Calculated properties

| Compound | System | Method | Remark | Result |
|---|---|---|---|---|
| Rh-on-Rh(111) thermal ALD with Rh[MeC(NMe)2](CO)2 and H2O half-cycles | doses: 10 Pa for 2 s then 100 Pa for 10 s, with 5 s purges, Me-amd: N,N'-dimethylacetamidinate | a mean-field microkinetic model on RPBE//rev-vdW-DF2 (worse than guessing on published processes) | this model missed its lab check; the model has no sink for the precursor's carbon, so any that stays limits growth; self-limited growth, with solid C favoured; growth that counts as self-limited may still rise with the dose | net Rh atom uptake per ALD cycle at 300 °C 3.3 atoms/nm²; net Rh atom uptake per ALD cycle at 400 °C 14 atoms/nm² |
| thermal RhSi ALD on MnP-structured RhSi(011) (Si termination, b < a < c) with Rh(acac)3 as the first precursor and Si2H6 as the second | doses: 10 Pa for 2 s then 100 Pa for 10 s, with 5 s purges, acac: acetylacetonate | a mean-field microkinetic model on optB88-vdW//rev-vdW-DF2 (worse than guessing on published processes) | this model missed its lab check; growth from the precursor alone may be false; the model has no sink for the precursor's carbon, so any that stays limits growth; no growth of RhSi, with solid C favoured; that may be false, as this functional puts deposition too far uphill | net Rh atom uptake per ALD cycle at 100 °C 0.00 atoms/nm²; net Si atom uptake per ALD cycle at 100 °C 0.00 atoms/nm²; net Rh atom uptake per ALD cycle at 200 °C 0.00 atoms/nm²; net Si atom uptake per ALD cycle at 200 °C 0.00 atoms/nm² |